Task: estimate the HSE06 on r2SCAN+rVV10 geometries result for polar orthorhombic (Pca21) HfO2 with Sr on 6.25% of the cation sites and compensating vacancies on 3.12% of the O sites ((001) film at -2% biaxial strain, one quasi-random Hf30Sr2O62 cell, uniform polarization reversal with oxygen crossing the cation planes, through Pbcm).
Answer: calculated E_g (at the transition state) 4.91 eV

Q: What does r2SCAN+rVV10 give for a bilayer of GaSe-type GaInSe2 (Se-In-Ga-Se from the bottom) on ZrSe2 in AbC BccB stacking (anion positions in capital letters, lowest plane first, strained to remove the lattice mismatch) (remark: not checked against measurements)?
A: The calculated E_g is 0.95 eV.

Task: estimate the PBEsol result for rock salt AlN with Sr on 8.33% of the cation sites and Si on 8.33% of the cation sites (stress-free, one quasi-random Al40Sr4Si4N48 cell) (remark: the same calculation in HSE06 missed its lab check).
Answer: calculated E_g (counting any defect levels) 3.26 eV

Q: What does HSE06 on r2SCAN+rVV10 geometries give for NbOI2-structured monolayer NbOCl2 (with -2% biaxial strain applied, after relaxing an initially polar structure) (remark: not checked against measurements; it has no polar well)?
A: The calculated E_g is 1.78 eV.